Computed values

formula & space group & system & theory & electronic permittivity, as AMSET was given it \\
\hline
orthorhombic ThSnNSeI & Pmmn & temperature: 600, bands: hse06, carriers: holes, doping: 19 & perturbation theory (r2SCAN) & 10.6 \\
schafarzikite-type MgSb$_{2}$O$_{4}$ & - & temperature: 900, bands: hse06, carriers: electrons, doping: 19 & perturbation theory (r2SCAN) & 4.2 \\
BaCd2Sb2 & Pnma & temperature: 600, bands: hse06, carriers: electrons, doping: 19 & perturbation theory (r2SCAN) & 14.9 \\
Y3InTe6 & Cmc21 & temperature: 900, bands: hse06, carriers: holes, doping: 19 & perturbation theory (r2SCAN) & 9.0 \\